SG4 gives CsK2Tl3I6 (space group Cm) a conduction-band effective mass of 0.37 m_0.